{"compound": "IrP3PtS", "space_group": "P21", "method": "DFT (r2SCAN)", "shear elastic modulus [GPa]": 133, "tensile modulus [GPa]": 326}
{"compound": "Si2C5", "space_group": "Pna21", "method": "DFT-PBEsol", "shear elastic modulus [GPa]": 12, "tensile modulus [GPa]": 29}